1. amorphous In-Ga-Zn oxide (In:Ga:Zn = 4:2:3), In atom (bonded to 5 O; 3.75 Å from the defect) at an O vacancy (charge 0; the missing O was bonded to 1 In, 1 Ga and 2 Zn; nearest metals Ga at 1.7 Å, Zn at 1.9 Å, Zn at 2.0 Å, In at 2.9 Å and Ga at 3.2 Å): LAK on r2SCAN geometries (remark: such values missed their lab check, which had only other elements; a learned potential made the glass) quadrupole coupling C_Q of ¹¹⁵In 205 MHz